a shorted capacitor of polar (Pca21) Hf0.5Zr0.5O2 (001) between NbN(110) electrodes, 8 cation planes thick, ordered alloy, rock-salt NbN strained to fit the film, abrupt single-domain model, polarization counted from cubic fluorite
functional: r2SCAN+rVV10
remark: not checked against measurements
lower principal strain of the electrode to fit the film (positive if tensile): -2.7 %
higher principal strain of the electrode to fit the film (positive if tensile): -1.0 %

corundum-type gallium oxide, Fe_{Ga} center, 1×10^20 uncharged defects per cm³, each with 5 unpaired electrons
functional: PBEsol (partly with r2SCAN force constants) + T-matrix and Boltzmann transport
remark: the same calculation in r2SCAN missed its lab check; leaves out scattering by the defect's spin or reorientation
lattice thermal conductivity at 300 K (perpendicular to c): 15.0 W/(m K)
lattice thermal conductivity at 300 K (along c): 15.5 W/(m K)

α-cristobalite SiO2(101) with 4.9 single silanols per nm², N atom (in C4H12N2Sn; bonded to 2 C and Sn; accepting an H bond from O) of the adsorbed product of the step O-Sn(NMe2)3* + H → O-Sn(NMe2)2* + HNMe2 (earlier: Sn(NMe2)4 binds at O-H and loses NMe2 as HNMe2), coverage 0.61 per nm²
functional: r2SCAN ΔSCF on r2SCAN+rVV10 geometries
remark: not checked against measurements; the product may have lower forms
core-level N 1s binding-energy shift (relative to N bonded to 2 C and Sn in gaseous Sn(NMe2)4): 0.38 eV
initial-state part of the N 1s shift (relative to N bonded to 2 C and Sn in gaseous Sn(NMe2)4): 1.35 eV
final-state (screening) part of the N 1s shift (relative to N bonded to 2 C and Sn in gaseous Sn(NMe2)4): -0.97 eV

amorphous InGaZnO4, Zn atom (neighbours O at 1.89, 1.91, 1.99 and 2.14 Å; nearest metal Zn at 2.83 Å; 2.48 Å from the defect) at an O vacancy (charge +2; the missing O was bonded to 1 In and 2 Zn; nearest metals In at 2.2 Å, Zn at 2.4 Å, Zn at 2.5 Å, Ga at 2.7 Å and Ga at 2.8 Å)
functional: LAK ΔSCF on r2SCAN geometries
remark: not checked against measurements; a learned potential made the glass; without the cell's charged background, about 0.2 eV higher per unit of positive charge
core-level Zn 2p binding-energy shift (relative to its element's mean in the defect-free film): 0.33 eV

SiMe2Cl2 adsorbed on hydroxylated α-Al2O3(0001), with 15.3 bridging OH per nm², molecular adsorption, coverage 0.73 nm⁻²
functional: r2SCAN+rVV10
net Bader charge on the adsorbate: 0.00 e
vacuum level shift on adsorption: 0.42 eV

β-Si3N4(0001) with 6.0 Cl and 6.0 NH per nm², surface N atom (bonded to 3 Si; 1.7 Å below the surface's top heavy atom; one of 3 alike)
functional: PBEsol ΔSCF on r2SCAN+rVV10 geometries
remark: its lab check passed, but had no case like this
core-level N 1s binding energy (from the vacuum level, calibrated to one measured line): 402.73 eV
core-level N 1s binding-energy shift (relative to the substrate's own line): 0.00 eV

reaction NH3* → NH2* + H* on Ru(0001) precovered with 1.3 dmbd per nm², 1.59 nm² cell, dmbd: 2,3-dimethylbutadiene
functional: optB88-vdW//rev-vdW-DF2
remark: the same calculation in rev-vdW-DF2 missed its lab check on clean surfaces' barriers
activation barrier from the adsorbed reactant: 1.14 eV
reverse activation barrier from the separately adsorbed products: 1.38 eV

otherwise clean Si₀.₅Ge₀.₅(001)(2×1), reaction Cl* + H* → HCl(g) (recombinative desorption) at neighbouring atoms of two dimers in one row (Si-Cl and Si-H), 2.46 nm² surface cell
functional: r2SCAN+rVV10
remark: this method missed its lab check on barriers; no saddle was found; one random arrangement of the alloy
activation barrier: 2.68 eV